We ran LAK on r²SCAN geometries on a Ga atom (bonded to 4 O; 3.15 Å from the defect) at an O vacancy holding one H (charge -1; as H on metal; the missing O was bonded to 2 Ga and 1 Zn; nearest metals Ga at 1.7 Å, Zn at 2.0 Å, Ga at 2.5 Å, Zn at 3.0 Å and Ga at 3.1 Å) in amorphous gallium zinc oxide with an atomic Ga:Zn ratio of 2:1 (remark: such values missed their lab check; a learned potential made the glass; metals trap two of the electrons) and found that its quadrupole interaction constant C_Q of the ⁷¹Ga nucleus is -15.2 MHz. When a Ga atom (neighbours O at 1.79, 1.83, 1.86 and 2.03 Å; nearest metal Ga at 3.07 Å; 2.4 Å from the defect) at interstitial H (charge +1; as a hydroxyl; nearest metals Ga at 2.4 Å, Ga at 2.4 Å, Ga at 2.6 Å, Ga at 2.7 Å and Ga at 3.4 Å) in Ga2O3 with an amorphous structure is calculated with LAK on r²SCAN geometries (remark: such values missed their lab check; a learned potential made the glass), the quadrupole interaction constant C_Q of the ⁷¹Ga nucleus is 32.3 MHz and the EFG asymmetry parameter η is 0.13. We ran HSE06 on r²SCAN geometries on a Ga atom (bonded to 5 O; 2.85 Å from the defect) at interstitial H (charge +1; as a hydroxyl; nearest metals Ga at 2.4 Å, Ga at 2.5 Å, Ga at 2.9 Å, Ga at 3.1 Å and Zn at 3.3 Å) in amorphous Ga-Zn oxide (Ga:Zn = 5:1) (remark: such values missed their lab check; a learned potential made the glass) and found that its quadrupole interaction constant C_Q of the ⁷¹Ga nucleus is 23.7 MHz. We ran r²SCAN with semicore states on a Ga atom (bonded to 5 O at 1.87 to 2.04 Å) in amorphous indium gallium oxide with an atomic In:Ga ratio of 2:1 (defect-free, melt-quenched sample 4) (remark: such values missed their lab check; a learned potential made the glass) and found that its quadrupole interaction constant C_Q of the ⁷¹Ga nucleus is 16.5 MHz. When a Ga atom (bonded to 4 O at 1.82 to 1.88 Å) (the lower in coupling of 2 such) in amorphous indium gallium zinc oxide with an atomic ratio of In:Ga:Zn = 1:4:1 (defect-free, melt-quenched sample 8) is calculated with r²SCAN with semicore states (remark: such values missed their lab check; a learned potential made the glass), the quadrupole interaction constant C_Q of the ⁷¹Ga nucleus is 12.8 MHz. When a Ga atom (bonded to 5 O at 1.88 to 2.07 Å) in amorphous indium gallium oxide with an atomic In:Ga ratio of 1:1 (defect-free, melt-quenched sample 8) is calculated with r²SCAN with semicore states (remark: such values missed their lab check; a learned potential made the glass), the quadrupole interaction constant C_Q of the ⁷¹Ga nucleus is -23.0 MHz. We ran r2SCAN on a Ga atom (bonded to 4 O; 2.74 Å from the defect) at interstitial H (charge -1; as H on metal; nearest metals Zn at 1.7 Å, Ga at 1.8 Å, Zn at 2.6 Å, Ga at 2.7 Å and Zn at 2.7 Å) in amorphous gallium zinc oxide with an atomic Ga:Zn ratio of 1:1 (remark: such values missed their lab check; a learned potential made the glass; usually not the lowest form at this charge) and found that its quadrupole interaction constant C_Q of the ⁷¹Ga nucleus is -15.5 MHz and its EFG asymmetry parameter η is 0.85. When a Ga atom (bonded to 5 O at 1.88 to 2.03 Å) in amorphous indium gallium oxide with an atomic In:Ga ratio of 1:5 (defect-free, melt-quenched sample 3) is calculated with r²SCAN with semicore states (remark: such values missed their lab check; a learned potential made the glass), the quadrupole interaction constant C_Q of the ⁷¹Ga nucleus is 11.0 MHz. When a Ga atom (bonded to 4 O at 1.82 to 1.89 Å) (the higher in coupling of 2 such) in amorphous gallium zinc oxide with an atomic Ga:Zn ratio of 1:2 (defect-free, melt-quenched sample 7) is calculated with r²SCAN with semicore states (remark: such values missed their lab check; a learned potential made the glass), the quadrupole interaction constant C_Q of the ⁷¹Ga nucleus is 21.8 MHz. We ran LAK on r²SCAN geometries on a Ga atom (with a share of the trapped electrons; neighbours O at 1.86, 1.91 and 1.93 Å; nearest metal Ga at 2.43 Å; 2.82 Å from the defect) at an O vacancy holding one H (charge -1; as H on metal; the missing O was bonded to 1 Ga and 3 Zn; nearest metals Zn at 1.9 Å, Zn at 2.0 Å, Ga at 2.1 Å, Zn at 2.7 Å and Ga at 2.8 Å) in amorphous indium gallium zinc oxide with an atomic ratio of In:Ga:Zn = 1:3:6 (remark: such values missed their lab check; a learned potential made the glass; metals trap two of the electrons, and in HSE06 such forms are almost never as stable as charge +1) and found that its quadrupole interaction constant C_Q of the ⁷¹Ga nucleus is 22.9 MHz and its EFG asymmetry parameter η is 0.21. When a Ga atom (bonded to 4 O; 2.47 Å from the defect) at an O vacancy holding one H (charge +1; as H on metal; the missing O was bonded to 1 In and 2 Ga; nearest metals Ga at 1.8 Å, In at 2.2 Å, Ga at 2.5 Å, Ga at 3.4 Å and Ga at 3.8 Å) in amorphous indium gallium zinc oxide with an atomic ratio of In:Ga:Zn = 2:3:1 is calculated with r2SCAN (remark: such values missed their lab check; a learned potential made the glass), the quadrupole interaction constant C_Q of the ⁷¹Ga nucleus is 29.0 MHz and the EFG asymmetry parameter η is 0.37. When a Ga atom (bonded to 4 O; 2.83 Å from the defect) at an O vacancy holding one H (charge +1; as H on metal; the missing O was bonded to 3 In; nearest metals In at 2.2 Å, In at 2.5 Å, In at 2.6 Å, In at 2.8 Å and Ga at 3.0 Å) in amorphous indium gallium oxide with an atomic In:Ga ratio of 3:1 is calculated with r2SCAN (remark: such values missed their lab check; a learned potential made the glass), the quadrupole interaction constant C_Q of the ⁷¹Ga nucleus is -7.9 MHz and the EFG asymmetry parameter η is 0.66. We ran LAK on r²SCAN geometries on a Ga atom (bonded to 5 O; 3.59 Å from the defect) at an O vacancy holding one H (charge -1; as H on metal; the missing O was bonded to 2 In and 1 Zn; nearest metals In at 1.8 Å, In at 1.9 Å, Zn at 2.2 Å, Ga at 2.8 Å and Ga at 3.0 Å) in InGaZnO4 with an amorphous structure (remark: such values missed their lab check; a learned potential made the glass; the structure isn't a minimum in HSE06; it may ionize in a larger cell; metals trap two of the electrons, and in HSE06 such forms are almost never as stable as charge +1; the sign means little, as η is near 1) and found that its quadrupole interaction constant C_Q of the ⁷¹Ga nucleus is 17.3 MHz. We ran r2SCAN on a Ga atom (with a share of the trapped electrons; neighbours O at 1.88, 1.99, 2.03 and 2.08 Å; nearest metal In at 2.74 Å; 1.72 Å from the defect) at an O vacancy (charge 0; the missing O was bonded to 1 In and 2 Ga; nearest metals In at 1.6 Å, Ga at 1.7 Å, Ga at 2.4 Å, Ga at 3.2 Å and Ga at 3.7 Å) in amorphous indium gallium oxide with an atomic In:Ga ratio of 1:2 (remark: such values missed their lab check; a learned potential made the glass) and found that its quadrupole interaction constant C_Q of the ⁷¹Ga nucleus is -14.4 MHz and its EFG asymmetry parameter η is 0.68. When a Ga atom (bonded to 4 O; 3.90 Å from the defect) at an O vacancy holding two H (charge +2; as one H on metal and a hydroxyl; the missing O was bonded to 1 In, 1 Ga and 2 Zn; nearest metals Ga at 1.9 Å, Zn at 2.0 Å, In at 2.6 Å, Ga at 3.3 Å and Zn at 3.5 Å) in amorphous indium gallium zinc oxide with an atomic ratio of In:Ga:Zn = 1:1:4 is calculated with r2SCAN (remark: such values missed their lab check; a learned potential made the glass; the structure isn't a minimum in HSE06), the quadrupole interaction constant C_Q of the ⁷¹Ga nucleus is -14.9 MHz and the EFG asymmetry parameter η is 0.19. When a Ga atom (bonded to 4 O; 2.99 Å from the defect) at an O vacancy holding two H (charge +2; as one H on metal and a hydroxyl; the missing O was bonded to 4 In; nearest metals In at 2.1 Å, In at 2.3 Å, In at 2.5 Å, In at 2.6 Å and Ga at 3.3 Å) in amorphous indium gallium zinc oxide with an atomic ratio of In:Ga:Zn = 4:1:1 is calculated with LAK on r²SCAN geometries (remark: such values missed their lab check; a learned potential made the glass), the quadrupole interaction constant C_Q of the ⁷¹Ga nucleus is 11.9 MHz. We ran r²SCAN with semicore states on a Ga atom (bonded to 4 O at 1.84 to 1.86 Å) in amorphous indium gallium zinc oxide with an atomic ratio of In:Ga:Zn = 3:2:1 (defect-free, melt-quenched sample 4) (remark: such values missed their lab check; a learned potential made the glass) and found that its quadrupole interaction constant C_Q of the ⁷¹Ga nucleus is -11.5 MHz. We ran HSE06 on r²SCAN geometries on a Ga atom (bonded to 4 O; to 5 O without the defect; 3.07 Å from the defect) at an O vacancy holding two H (charge 0; as two H on metals; the missing O was bonded to 1 In, 2 Ga and 1 Zn; nearest metals Ga at 1.7 Å, Zn at 1.8 Å, In at 2.2 Å, Ga at 3.1 Å and In at 3.7 Å) in amorphous indium gallium zinc oxide with an atomic ratio of In:Ga:Zn = 2:1:1 (remark: such values missed their lab check; a learned potential made the glass) and found that its quadrupole interaction constant C_Q of the ⁷¹Ga nucleus is 21.4 MHz. We ran r²SCAN with semicore states on a Ga atom (bonded to 4 O at 1.82 to 1.89 Å) (the higher in coupling of 2 such) in amorphous gallium zinc oxide with an atomic Ga:Zn ratio of 1:5 (defect-free, melt-quenched sample 5) (remark: such values missed their lab check; a learned potential made the glass) and found that its quadrupole interaction constant C_Q of the ⁷¹Ga nucleus is -14.5 MHz. We ran LAK on r²SCAN geometries on a Ga atom (neighbours O at 1.84, 1.86 and 1.87 Å; H at 1.60 Å; nearest metal Zn at 3.01 Å; 1.6 Å from the defect) at an O vacancy holding one H (charge +1; as H on metal; the missing O was bonded to 2 Ga and 1 Zn; nearest metals Ga at 1.7 Å, Zn at 2.2 Å, Ga at 2.9 Å, Ga at 3.0 Å and Zn at 3.3 Å) in amorphous In-Ga-Zn oxide (In:Ga:Zn = 1:2:1) (remark: such values missed their lab check; a learned potential made the glass; includes a lasting rearrangement of the glass; the sign means little, as η is near 1) and found that its quadrupole interaction constant C_Q of the ⁷¹Ga nucleus is 13.6 MHz and its EFG asymmetry parameter η is 0.96. We ran r2SCAN on a Ga atom (bonded to 4 O; 2.78 Å from the defect) at an O vacancy (charge +2; the missing O was bonded to 2 In and 1 Ga; nearest metals In at 2.2 Å, Ga at 2.8 Å, In at 3.0 Å, Zn at 3.2 Å and Ga at 3.3 Å) in amorphous indium gallium zinc oxide with an atomic ratio of In:Ga:Zn = 1:3:2 (remark: such values missed their lab check; a learned potential made the glass) and found that its quadrupole interaction constant C_Q of the ⁷¹Ga nucleus is 26.1 MHz and its EFG asymmetry parameter η is 0.88.